Computed values

crystal; space group; system; functional; net magnetic moment [μB/atom]
CoCu7; P-6m2; -; r2SCAN; 0.19
tetragonal Al4Cr; I4/m, No. 87; -; PBEsol; 0.09
MgMoF6; P-31c; +1.6% biaxial strain in the (0001) plane; mBEEF; 0.25
orthorhombic VMg2O3; Immm, No. 71; uniaxially strained by -2% along [010]; HSE06; 0.00